Computed values

## ordered Zr1.5Ti0.5N2O (No. 8)
DFT-HSE06 results
remark: doubtful: the cell and its end members may not have kept one structure
formation energy referenced to the C2/m phases of Ti2N2O and Zr2N2O: 1.737 meV/atom

## TiZrN2O (No. 12)
r2SCANh results
remark: doubtful: the cell and its end members may not have kept one structure
formation energy referenced to the C2/m phases of Ti2N2O and Zr2N2O: -40.95 meV/atom